Compound & Symmetry & System & Functional & Remark & Result \\
\hline
ZrAlCuS$_{4}$ & #74 & p-type transport & r2SCAN + spin-orbit coupling & The undoped crystal's own electrons and holes change the coefficient by 10 μV/K or more up to 10¹⁸ per cm³ at 300 K, up to 10¹⁹ at 600 K and up to 10²⁰ at 900 K, and the second set's often at heavier doping and lower temperature too. Those values, of which some even have their sign reversed, hang on the gap, and on giving electrons and holes the same relaxation time. r2SCAN usually makes a gap too narrow. HSE06 gives these bands a gap of 0.86 eV & Seebeck coefficient at 900 K (doping 1e+18 per cm³) -41 μV/K; Seebeck coefficient at 900 K (doping 1e+19 per cm³) 11 μV/K; Seebeck coefficient at 900 K (doping 1e+20 per cm³) 252 μV/K; Seebeck coefficient at 900 K (doping 1e+21 per cm³) 137 μV/K \\
PdCaBN & #129 & p-type transport & r2SCAN + spin-orbit coupling & The undoped crystal's own electrons and holes change the coefficient by 10 μV/K or more up to 10²⁰ per cm³ at 300 K, up to 10²¹ at 600 K and up to 10²¹ at 900 K, and the second set's often at heavier doping and lower temperature too. Those values, of which some even have their sign reversed, hang on the overlap, and on giving electrons and holes the same relaxation time. r2SCAN can close a real gap. HSE06 gives these bands no gap & Seebeck coefficient at 900 K (doping 1e+18 per cm³) -7 μV/K; Seebeck coefficient at 900 K (doping 1e+19 per cm³) -7 μV/K; Seebeck coefficient at 900 K (doping 1e+20 per cm³) 2 μV/K; Seebeck coefficient at 900 K (doping 1e+21 per cm³) 57 μV/K \\
β-ZrNI & - & electron carriers & r2SCAN + spin-orbit coupling & The undoped crystal's own electrons and holes change the coefficient by 10 μV/K or more up to 10¹⁸ per cm³ at 600 K and up to 10¹⁹ at 900 K, and the second set's often at heavier doping and lower temperature too. Those values hang on the gap, and on giving electrons and holes the same relaxation time. r2SCAN usually makes a gap too narrow. HSE06 gives these bands a gap of 1.07 eV & Seebeck coefficient at 900 K (doping 1e+18 per cm³) -53 μV/K; Seebeck coefficient at 900 K (doping 1e+19 per cm³) -367 μV/K; Seebeck coefficient at 900 K (doping 1e+20 per cm³) -278 μV/K; Seebeck coefficient at 900 K (doping 1e+21 per cm³) -88 μV/K \\
SrBaAs$_{6}$ & #8 & p-type transport & HSE06 + spin-orbit coupling & - & Seebeck coefficient at 900 K (doping 1e+18 per cm³) -3 μV/K; Seebeck coefficient at 900 K (doping 1e+19 per cm³) 13 μV/K; Seebeck coefficient at 900 K (doping 1e+20 per cm³) 110 μV/K \\
HgCdS2 & Pmn21 & electrons & HSE06 + spin-orbit coupling & - & Seebeck coefficient at 900 K (doping 1e+18 per cm³) -377 μV/K; Seebeck coefficient at 900 K (doping 1e+19 per cm³) -192 μV/K; Seebeck coefficient at 900 K (doping 1e+20 per cm³) -67 μV/K \\
LiKTe & #129 & electron carriers & r2SCAN + spin-orbit coupling & - & Seebeck coefficient at 900 K (doping 1e+18 per cm³) -484 μV/K; Seebeck coefficient at 900 K (doping 1e+19 per cm³) -292 μV/K; Seebeck coefficient at 900 K (doping 1e+20 per cm³) -141 μV/K \\
GaSr$_{2}$GeN & #11 & electron carriers & r2SCAN + spin-orbit coupling & The undoped crystal's own electrons and holes change the coefficient by 10 μV/K or more up to 10¹⁸ per cm³ at 300 K, up to 10²⁰ at 600 K and up to 10²⁰ at 900 K, and the second set's often at heavier doping and lower temperature too. Those values, of which some even have their sign reversed, hang on the gap, and on giving electrons and holes the same relaxation time. r2SCAN usually makes a gap too narrow. HSE06 gives these bands a gap of 0.50 eV & Seebeck coefficient at 900 K (doping 1e+18 per cm³) 102 μV/K; Seebeck coefficient at 900 K (doping 1e+19 per cm³) 70 μV/K; Seebeck coefficient at 900 K (doping 1e+20 per cm³) -160 μV/K; Seebeck coefficient at 900 K (doping 1e+21 per cm³) -99 μV/K \\
PbPt$_{5}$Si & #123 & electron carriers & r2SCAN + spin-orbit coupling & The undoped crystal's own electrons and holes change the coefficient by 10 μV/K or more up to 10²¹ per cm³ at 300 K, up to 10²¹ at 600 K and up to 10²¹ at 900 K, and the second set's often at heavier doping and lower temperature too. Those values hang on the overlap, and on giving electrons and holes the same relaxation time. HSE06 gives these bands no gap & Seebeck coefficient at 900 K (doping 1e+18 per cm³) -10 μV/K; Seebeck coefficient at 900 K (doping 1e+19 per cm³) -10 μV/K; Seebeck coefficient at 900 K (doping 1e+20 per cm³) -11 μV/K; Seebeck coefficient at 900 K (doping 1e+21 per cm³) -19 μV/K \\
C6H12CaO14P2 & P-1 & holes & HSE06 + spin-orbit coupling & The holes are so heavy that they may hop rather than move in bands, which the calculation assumes & Seebeck coefficient at 900 K (doping 1e+18 per cm³) 809 μV/K; Seebeck coefficient at 900 K (doping 1e+19 per cm³) 611 μV/K; Seebeck coefficient at 900 K (doping 1e+20 per cm³) 412 μV/K; Seebeck coefficient at 900 K (doping 1e+21 per cm³) 207 μV/K \\
ZnC$_{4}$N$_{2}$H$_{4}$I$_{2}$ & #11 & electron carriers & r2SCAN + spin-orbit coupling & - & Seebeck coefficient at 900 K (doping 1e+18 per cm³) -756 μV/K; Seebeck coefficient at 900 K (doping 1e+19 per cm³) -558 μV/K; Seebeck coefficient at 900 K (doping 1e+20 per cm³) -359 μV/K; Seebeck coefficient at 900 K (doping 1e+21 per cm³) -156 μV/K \\
BaH$_{4}$P$_{2}$O$_{4}$ & #68 & electron carriers & r2SCAN + spin-orbit coupling & - & Seebeck coefficient at 900 K (doping 1e+18 per cm³) -618 μV/K; Seebeck coefficient at 900 K (doping 1e+19 per cm³) -420 μV/K; Seebeck coefficient at 900 K (doping 1e+20 per cm³) -232 μV/K; Seebeck coefficient at 900 K (doping 1e+21 per cm³) -99 μV/K \\
Dy$_2$NiAs$_2$ & P6$_3$/mmc, No. 194 & holes & r2SCAN + spin-orbit coupling & The undoped crystal's own electrons and holes change the coefficient by 10 μV/K or more up to 10²¹ per cm³ at 300 K, up to 10²¹ at 600 K and up to 10²¹ at 900 K, and the second set's often at heavier doping and lower temperature too. Those values, of which some even have their sign reversed, hang on the overlap, and on giving electrons and holes the same relaxation time. r2SCAN can close a real gap. In the DFT code and without spin-orbit coupling, HSE06 gives these bands no gap & Seebeck coefficient at 900 K (doping 1e+18 per cm³) -24 μV/K; Seebeck coefficient at 900 K (doping 1e+19 per cm³) -24 μV/K; Seebeck coefficient at 900 K (doping 1e+20 per cm³) -22 μV/K; Seebeck coefficient at 900 K (doping 1e+21 per cm³) -9 μV/K \\
Y2Mo4O15 & P21/c & electrons & r2SCAN + spin-orbit coupling & - & Seebeck coefficient at 900 K (doping 1e+18 per cm³) -748 μV/K; Seebeck coefficient at 900 K (doping 1e+19 per cm³) -549 μV/K; Seebeck coefficient at 900 K (doping 1e+20 per cm³) -351 μV/K; Seebeck coefficient at 900 K (doping 1e+21 per cm³) -155 μV/K \\
MgSe$_{2}$O$_{5}$ & #60 & electron carriers & HSE06 + spin-orbit coupling & - & Seebeck coefficient at 900 K (doping 1e+18 per cm³) -663 μV/K; Seebeck coefficient at 900 K (doping 1e+19 per cm³) -465 μV/K; Seebeck coefficient at 900 K (doping 1e+20 per cm³) -270 μV/K; Seebeck coefficient at 900 K (doping 1e+21 per cm³) -102 μV/K \\
Sr2ScGaS5 & Cmc21 & holes & r2SCAN + spin-orbit coupling & - & Seebeck coefficient at 900 K (doping 1e+18 per cm³) 750 μV/K; Seebeck coefficient at 900 K (doping 1e+19 per cm³) 552 μV/K; Seebeck coefficient at 900 K (doping 1e+20 per cm³) 356 μV/K; Seebeck coefficient at 900 K (doping 1e+21 per cm³) 175 μV/K \\
ZrS$_{2}$ & #166 & p-type transport & r2SCAN + spin-orbit coupling & The undoped crystal's own electrons and holes change the coefficient by 10 μV/K or more up to 10¹⁸ per cm³ at 900 K, and the second set's often at heavier doping and lower temperature too. Those values hang on the gap, and on giving electrons and holes the same relaxation time. r2SCAN usually makes a gap too narrow. HSE06 gives these bands a gap of 1.58 eV & Seebeck coefficient at 900 K (doping 1e+18 per cm³) 545 μV/K; Seebeck coefficient at 900 K (doping 1e+19 per cm³) 524 μV/K; Seebeck coefficient at 900 K (doping 1e+20 per cm³) 329 μV/K; Seebeck coefficient at 900 K (doping 1e+21 per cm³) 148 μV/K \\